{"compound": "Ni₃Ga₂Sn", "space_group": "No. 187", "system": "carbon interstitial", "method": "r²SCAN", "binding energy of a single interstitial C atom [eV]": -2.93, "ΔV_rel(C_i) [Å³]": 15.9, "total magnetic moment of the cell with one extra C atom relative to the pristine cell [μ_B]": 0.00}
{"compound": "Hf₆Pd₁₆Al₇", "space_group": "No. 225", "system": "carbon interstitial", "method": "LDA", "binding energy of a single interstitial C atom [eV]": 1.59, "ΔV_rel(C_i) [Å³]": -0.3, "total magnetic moment of the cell with one extra C atom relative to the pristine cell [μ_B]": 0.00}
{"compound": "Tm3Ni6Si2", "space_group": "Im-3m", "system": "interstitial C", "method": "r²SCAN", "remark": "4f moments left out", "binding energy of a single interstitial C atom [eV]": 0.52, "ΔV_rel(C_i) [Å³]": 0.7, "total magnetic moment of the cell with one extra C atom relative to the pristine cell [μ_B]": 0.00}
{"compound": "ZrNi4Sn", "space_group": "F-43m", "system": "interstitial C", "method": "r²SCAN", "binding energy of a single interstitial C atom [eV]": -1.70, "ΔV_rel(C_i) [Å³]": 10.0, "total magnetic moment of the cell with one extra C atom relative to the pristine cell [μ_B]": 2.29}
{"compound": "MgPd₂Pt₅", "space_group": "No. 139", "system": "carbon interstitial", "method": "r²SCAN", "binding energy of a single interstitial C atom [eV]": -1.50, "ΔV_rel(C_i) [Å³]": 10.2, "total magnetic moment of the cell with one extra C atom relative to the pristine cell [μ_B]": 0.00}
{"compound": "La₁₅Pt₄₄B₁₆", "space_group": "No. 139", "system": "carbon interstitial", "method": "r²SCAN", "binding energy of a single interstitial C atom [eV]": 0.91, "ΔV_rel(C_i) [Å³]": 6.5, "total magnetic moment of the cell with one extra C atom relative to the pristine cell [μ_B]": 0.00}
{"compound": "MgNi₄Sn", "space_group": "No. 216", "system": "carbon interstitial", "method": "r²SCAN", "binding energy of a single interstitial C atom [eV]": -1.54, "ΔV_rel(C_i) [Å³]": 9.1, "total magnetic moment of the cell with one extra C atom relative to the pristine cell [μ_B]": 0.00}
{"compound": "Ti4Ni15Sb", "space_group": "P4/m", "system": "interstitial C", "method": "r²SCAN", "binding energy of a single interstitial C atom [eV]": -1.25, "ΔV_rel(C_i) [Å³]": 8.6, "total magnetic moment of the cell with one extra C atom relative to the pristine cell [μ_B]": 0.00}
{"compound": "Zr₉Ta₃Pd₃₂Al₁₄", "space_group": "No. 99", "system": "carbon interstitial", "method": "r²SCAN", "binding energy of a single interstitial C atom [eV]": 1.95, "ΔV_rel(C_i) [Å³]": 0.9, "total magnetic moment of the cell with one extra C atom relative to the pristine cell [μ_B]": 0.00}
{"compound": "Zr₆Pd₁₆Al₇", "space_group": "No. 225", "system": "carbon interstitial", "method": "LDA", "binding energy of a single interstitial C atom [eV]": 1.54, "ΔV_rel(C_i) [Å³]": -0.6, "total magnetic moment of the cell with one extra C atom relative to the pristine cell [μ_B]": 0.00}
{"compound": "L21 Fe₂VAl", "system": "carbon interstitial", "method": "r²SCAN", "remark": "may include the filling of a band", "binding energy of a single interstitial C atom [eV]": -2.64}
{"compound": "Ta₃Pd₄", "space_group": "No. 123", "system": "carbon interstitial", "method": "r²SCAN", "binding energy of a single interstitial C atom [eV]": 0.85, "ΔV_rel(C_i) [Å³]": 6.7, "total magnetic moment of the cell with one extra C atom relative to the pristine cell [μ_B]": 0.00}
{"compound": "ScNi₄Si", "space_group": "No. 66", "system": "carbon interstitial", "method": "r²SCAN", "binding energy of a single interstitial C atom [eV]": -1.15, "ΔV_rel(C_i) [Å³]": 1.1, "total magnetic moment of the cell with one extra C atom relative to the pristine cell [μ_B]": 0.00}
{"compound": "Y₂Pd₅Si₂", "space_group": "No. 123", "system": "carbon interstitial", "method": "r²SCAN", "binding energy of a single interstitial C atom [eV]": -1.42, "ΔV_rel(C_i) [Å³]": 13.9, "total magnetic moment of the cell with one extra C atom relative to the pristine cell [μ_B]": 0.00}
{"compound": "Zr₆Pd₁₆Ge₇", "space_group": "No. 225", "system": "carbon interstitial", "method": "r²SCAN", "binding energy of a single interstitial C atom [eV]": 1.74, "ΔV_rel(C_i) [Å³]": -1.1, "total magnetic moment of the cell with one extra C atom relative to the pristine cell [μ_B]": 0.00}
{"compound": "Ni4GeSi", "space_group": "P21/m", "system": "interstitial C", "method": "r²SCAN", "binding energy of a single interstitial C atom [eV]": -2.57, "ΔV_rel(C_i) [Å³]": 8.3, "total magnetic moment of the cell with one extra C atom relative to the pristine cell [μ_B]": 0.00}
{"compound": "Tm₆Ni₁₃Zn₃", "space_group": "No. 166", "system": "carbon interstitial", "method": "r²SCAN", "remark": "4f moments left out", "binding energy of a single interstitial C atom [eV]": -0.17, "ΔV_rel(C_i) [Å³]": 11.0, "total magnetic moment of the cell with one extra C atom relative to the pristine cell [μ_B]": 0.00}
{"compound": "Ni₃Ga₂Ge", "space_group": "No. 194", "system": "carbon interstitial", "method": "r²SCAN", "binding energy of a single interstitial C atom [eV]": -2.86, "ΔV_rel(C_i) [Å³]": 10.5, "total magnetic moment of the cell with one extra C atom relative to the pristine cell [μ_B]": 0.00}
{"compound": "ordered NiSn₀.₅Ge₀.₅", "space_group": "No. 59", "system": "carbon interstitial", "method": "r²SCAN", "binding energy of a single interstitial C atom [eV]": -2.78, "ΔV_rel(C_i) [Å³]": 1.7, "total magnetic moment of the cell with one extra C atom relative to the pristine cell [μ_B]": 0.00}
{"compound": "La₆Pd₁₆In₇", "space_group": "No. 225", "system": "carbon interstitial", "method": "r²SCAN", "binding energy of a single interstitial C atom [eV]": -0.19, "ΔV_rel(C_i) [Å³]": -6.8, "total magnetic moment of the cell with one extra C atom relative to the pristine cell [μ_B]": -1.12}
{"compound": "La₂Pt₅B₂", "space_group": "No. 123", "system": "carbon interstitial", "method": "LDA", "binding energy of a single interstitial C atom [eV]": 0.81, "ΔV_rel(C_i) [Å³]": 11.6, "total magnetic moment of the cell with one extra C atom relative to the pristine cell [μ_B]": 0.00}
{"compound": "Ho₃Ni₆Al₂", "space_group": "No. 229", "system": "carbon interstitial", "method": "r²SCAN", "remark": "4f moments left out", "binding energy of a single interstitial C atom [eV]": 0.39, "ΔV_rel(C_i) [Å³]": -3.4, "total magnetic moment of the cell with one extra C atom relative to the pristine cell [μ_B]": 0.00}
{"compound": "TaPd₂", "space_group": "No. 71", "system": "carbon interstitial", "method": "r²SCAN", "binding energy of a single interstitial C atom [eV]": -1.07, "ΔV_rel(C_i) [Å³]": 7.6, "total magnetic moment of the cell with one extra C atom relative to the pristine cell [μ_B]": 0.00}
{"compound": "NaPd6Ag", "space_group": "P63/mmc", "system": "interstitial C", "method": "r²SCAN", "binding energy of a single interstitial C atom [eV]": 0.11, "ΔV_rel(C_i) [Å³]": 9.0}